Computed values

Q: What does r2SCAN meta-GGA give for a neutral Ag-site vacancy in tetragonal Ca3Pd2Ag in #123 (24-atom cell)?
A: The mean density of states in a window of roughly ±0.4 eV centred on E_F is 0.385 states/eV per atom.

Q: What does HSE06 hybrid DFT give for orthorhombic Mo3Ga3B in #44?
A: The calculated band gap is 0.00 eV.